| crystal | space group | system | method | remark | result |
|---|---|---|---|---|---|
| tetragonal LiMnNbO<sub>4</sub> | P4<sub>3</sub>22 | - | PBEsol | not the ground state | enthalpy of formation -2.20 eV/atom |
| tetragonal W<sub>5</sub>Mo<sub>2</sub> | I4/mmm | (001)-plane biaxial strain: -1.2% | PET-MAD-S 1.6 (machine-learned potential) | - | average volume per atom 15.7 A^3/atom |
| RbScCoF6 | Imma | - | PBE+U | - | average volume per atom 17.3 A^3/atom |
| orthorhombic Al<sub>4</sub>PAs<sub>3</sub> | Pmm2 | - | PBEsol | doubtful | static dielectric constant 11.3 |
| monoclinic SnGeSi<sub>2</sub>O<sub>8</sub> | P2/m | (001)-plane biaxial strain: +1.5% | SevenNet-l3i5 (machine-learned potential) | - | average volume per atom 9.6 A^3/atom |
| cubic SiC<sub>7</sub> | P-43m | (001)-plane biaxial strain: +1.6% | MEAM (force field) | - | minimum optical phonon frequency ω<sub>min</sub> at the Γ point (imaginary modes negative) 507.1 1/cm |
| cubic AgCu<sub>2</sub>Al | F-43m | at 6 GPa | EAM (force field) | - | average volume per atom 13.8 A^3/atom |
| orthorhombic RbCu<sub>2</sub>FeO<sub>3</sub> | Pnma | - | PBE+U | - | average volume per atom 17.3 A^3/atom |